Calculated properties

Calculations on an O atom (bonded to 4 Zn; 3.47 Å from the defect) at interstitial H (charge -1; as H on metal; nearest metals Zn at 1.7 Å, Zn at 1.7 Å, Zn at 1.9 Å, Zn at 3.1 Å and Zn at 3.2 Å) in indium zinc oxide (amorphous, 1 In per 5 Zn) with r²SCAN (remark: not checked against measurements; a learned potential made the glass; usually not the lowest form at this charge; without the cell's charged background, about 0.2 eV higher per unit of positive charge; with the core hole its sign may differ) yield an initial-state chemical shift of the O 1s binding energy from its mean in the defect-free film of -0.23 eV and an initial-state O 1s core-level binding energy shift relative to the same atom in the defect-free structure of -0.39 eV.

Calculations on an O atom (bonded to 2 Ga and 2 Zn; 3.21 Å from the defect) at an O vacancy (charge 0; the missing O was bonded to 2 Ga and 1 Zn; nearest metals Ga at 1.6 Å, Zn at 1.7 Å, Ga at 2.8 Å, Zn at 3.0 Å and Ga at 3.2 Å) in gallium zinc oxide (amorphous, 1 Ga per 1 Zn) with r²SCAN (remark: not checked against measurements; a learned potential made the glass; with the core hole its sign may differ) yield an initial-state chemical shift of the O 1s binding energy from its mean in the defect-free film of 0.79 eV and an initial-state O 1s core-level binding energy shift relative to the same atom in the defect-free structure of -0.27 eV.